1. OH-terminated α-cristobalite SiO2(101) with 4.9 single Si-OH groups per nm², band of the C-C stretch of CH bonded to two C and Hf (mixed with the bend of CH bonded to two C and Hf; C-C stretch of CH3 bonded to C; the 3rd highest in wavenumber of 3 such; 2 modes per cell) at the reacting site after the step O-H* + Hf(MeCp)2Me(OMe) → O-Hf(MeCp)2Me* + MeOH, 1.6 nm² per periodic cell: rev-vdW-DF2 (remark: not checked against measurements; the product may have lower forms) infrared intensity per cell for polarization perpendicular to the surface 0.0 km/mol